{"formula": "RuCoPtNi", "sg": "Pmmm", "xc": "PBEsol", "density of states within about 0.2 eV of the Fermi level [states/eV per atom]": 1.603, "mean Fermi velocity [10⁵ m/s]": 2.589, "spin polarisation near the Fermi level [%]": -4.17, "largest spin moment on one atom [μB]": 1.616}